Crystal & Symmetry & Method & Remark & Computed E_gap with SO coupling [eV] \\
\hline
Mg2Ag2Sn & #127 & r2SCAN meta-GGA & - & 0.00 \\
Na4PtSc3O8 & #12 & r2SCAN meta-GGA & - & 1.17 \\
AcCdSi & #74 & r2SCAN meta-GGA & - & 0.00 \\
AuInAl & #129 & r2SCAN meta-GGA & - & 0.00 \\
Mg2Sn9O13 & #12 & HSE06 hybrid DFT & - & 0.00 \\
Pu2O2Cl & #164 & r2SCAN meta-GGA & - & 0.00 \\
CaScPt & #129 & r2SCAN meta-GGA & - & 0.00 \\
CaSn2Bi2 & #166 & HSE06 hybrid DFT & - & 0.00 \\
Cu2AuSiS4 & #121 & r2SCAN meta-GGA & - & 0.00 \\
Ta3RhIr2 & #123 & r2SCAN meta-GGA & - & 0.00 \\
Ru2I3Cl3 & #6 & r2SCAN+rVV10 & - & 0.00 \\
NiIr2InB & #123 & r2SCAN meta-GGA & - & 0.00 \\
Zr2IrGa2 & #128 & r2SCAN meta-GGA & - & 0.00 \\
La5PtGe2 & #55 & r2SCAN meta-GGA & - & 0.00 \\
HfNiPd & Amm2 & r2SCAN meta-GGA & - & 0.00 \\
Tb9Sb5O5 & P4/n & r2SCAN meta-GGA & 4f levels left out & 0.00 \\